DFT results

Formula; System; Functional; Remark; Result
N_C near the interface of SiO₂ with the polar (0001) and (000-1) faces of 4H-SiC; 1.5 Å into the 4H-SiC from interface 1, the Si face, (0001), of 4H-SiC against SiO2, at a site bonded to 4 Si; HSE06 hybrid DFT; "one site in one model; this method missed its lab check"; effective correlation energy U (charge 0) 0.34 eV
H interstitial near the o-HfO₂(100)/a-SiO₂ interface; 1.0 Å into the amorphous SiO2 from interface 2, bonded to 1 O at charge +1, bonded to 1 Hf + 1 Si at charge -1; r2SCAN meta-GGA; "one site in one model; the H stays a proton, with its electrons on the stack's own atoms; the same calculation in HSE06 missed its lab check"; effective correlation energy U (charge 0) -1.98 eV
oxygen interstitial close to the amorphous Al₂O₃/amorphous SiO₂ interface; 2.7 Å into the amorphous Al2O3 from interface 1, bonded to 1 Al + 1 Si at charge 0, bonded to 3 Al at charge -2; TASK; "one site in one model; includes a wider rearrangement of the stack; the defect moves or rebonds away from this site; not converged with the cell's size; its depth differs with its charge; the same calculation in HSE06 missed its lab check"; effective correlation energy U (charge -1) -1.24 eV
near-interfacial O vacancy in the am-Al₂O₃/ZnO(112̄0) heterostructure; 5.5 Å into the ZnO from interface 1, at a site bonded to 4 Zn; TASK; "one site in one model; the same calculation in HSE06 missed its lab check"; effective correlation energy U (charge +1) -0.72 eV
an Al vacancy near the interface of pseudomorphic Al0.5Ga0.5N on GaN(0001); 1.6 Å into the Al0.5Ga0.5N from interface 1, the Ga face, (0001), of GaN against Al0.5Ga0.5N, at a site bonded to 4 N; TASK; "one site in one model; the defect moves or rebonds away from this site; the same calculation in HSE06 missed its lab check"; effective correlation energy U (charge +3) 1.08 eV
near-interface H interstitial in Al₂O₃/Si(001); 1.0 Å into the amorphous Al2O3 from interface 2, the lower (001) face of Si against Al2O3, bonded to 1 O at charge +1, bonded to 1 Si at charge -1; HISS; "one site in one model; its rebonding leaves an atom further out short of a bond; its depth differs with its charge; the same calculation in HSE06 missed its lab check"; effective correlation energy U (charge 0) -2.57 eV
an N vacancy near the interface of Si3N4 on GaN(1-100); 6.3 Å into the GaN from interface 2, at a site bonded to 4 Ga; TASK; "one site in one model; the same calculation in HSE06 missed its lab check"; effective correlation energy U (charge 0) 0.08 eV
As vacancy in the interfacial region of pseudomorphic In₀.₅Al₀.₅As on In₀.₅Ga₀.₅As(001); 8.1 Å into the In0.5Al0.5As from interface 2, at a site bonded to 2 Al + 2 In; r2SCAN meta-GGA; "one site in one model; the defect moves or rebonds away from this site; includes a wider rearrangement of the stack; not converged with the cell's size; the same calculation in HSE06 missed its lab check"; effective correlation energy U (charge -2) -0.15 eV